Computed values

Compound & System & Functional & Lattice constant a [Å] & Lattice constant c [Å] & Mean distance from the doped site to its 6 nearest neighbours [Å] & Change in volume per atom [%] \\
\hline
211 MAX phase Ti2AlC & Cl-for-C substitution (ClC), sublattice concentration 1/8 & r²SCAN & 3.075 & 13.76 & 2.282 & 1.653 \\